Computed values

rVV10 run on Ta2MoS5Se in No. 8 finished: formation energy per atom = -1.02 eV per atom